| Crystal | Space group | Theory | Aggregate shear-wave velocity V_S [km s⁻¹] | Debye temperature from elastic constants [K] |
|---|---|---|---|---|
| Sn2HgCdCu4Te8 | No. 38 | PET-MAD-S 1.6+D3(BJ) (machine-learned potential) | 1.561 | 168.7 |
| Sc2Y2Sb3Te | No. 65 | PET-OMat-S (machine-learned potential) | 2.402 | 262.5 |
| Pb2Sn2Zn2Ba3 | No. 8 | PET-OMAD-S (machine-learned potential) | 1.734 | 179.0 |
| GaAl2Zn3Ir6 | No. 65 | SevenNet-0 (machine-learned potential) | 1.563 | 218.6 |